DFT results

According to OFR2, MgLi2SiSe4 [I-42m] has a heat of formation of -1.01 eV/atom.
As measured, CaZrO3 (perovskite type, Pnma) has a density of 4.621 g/cm³ (X-ray cell volume). At the HSE level, CaZrO3 [I4/mcm] shows a ρ of 4.527 g/cm3, a mean nearest-neighbor separation of 2.155 Å, a cell length a of 5.657 Å, a length of lattice vector c of 8.220 Å and an average distance from the Ca site to its 8 nearest neighbors of 2.659 Å.
At the PET-OMAD-S+D3(BJ) (machine-learned potential) level, SrAl2P2 [P63/mmc] (remark: without LO-TO splitting) shows a highest-frequency Γ mode without LO–TO splitting of 427 cm-1.
According to DFT-LDA, Ca3MgZn3 [Imm2] has a density of electronic states g(E) within roughly 0.2 eV on either side of the Fermi level of 0.738 states/eV per atom.
According to HSE, CuGeF4 [C2/c] (external pressure of 9 GPa) has a calculated band gap E_g of 2.67 eV.
According to GGA-PBEsol, AlB2-type BaGa2 has a bulk modulus B of 41 GPa.
At the GGA-PBEsol level, BeCdHgS3 [P3m1] shows an average volume per atom of 21.3 Å³ per atom.
At the r²SCAN level, RuIrNi4Al2C [P4/mmm] (uniaxial [110] strain of +3.6%) shows a calculated band gap E_g of 0.00 eV.
At the GGA-PBEsol level, ZrTiTa2Nb4Ge4 [Pmm2] shows a calculated band gap E_g of 0.00 eV.
At the r²SCAN level, La4SbP2S [P2/m] shows an average distance from the S site to its 6 nearest neighbors of 3.111 Å.
According to r2SCAN+D3(BJ), C18H4Cl4As4S4 [P-1] (+3% uniaxial strain along [001]) has an average volume per atom of 16.0 Å³ per atom.
According to HSE06+D3(BJ), C4H6Se4 [P21/c] (remark: doubtful: the cell's symmetry or starting geometry may have kept it from a lower structure) has a heat of formation of 0.16 eV/atom.
According to r2SCAN+D3(BJ), C14H12N2O4 [P-1] (-0.8% biaxial strain in the (001) plane) (remark: doubtful: the cell may not be fully relaxed) has an electron band mass of 3.39 m0.
At the GGA-PBEsol level, Mo5Ag3 [Cmm2] shows a density of electronic states g(E) within roughly 0.2 eV on either side of the Fermi level of 0.705 states/eV per atom.
At the r²SCAN level, BaGa4O7 [Pmn21] (-0.5% (001) biaxial strain) shows an electron band mass of 0.35 m0.
Measurements on ZnS (P63mc) find a band gap of 3.91 eV (2H, 2 K, gap at Gamma). According to HSE, wurtzite ZnS [P63mc] has a calculated minimum vertical band gap of 3.363 eV.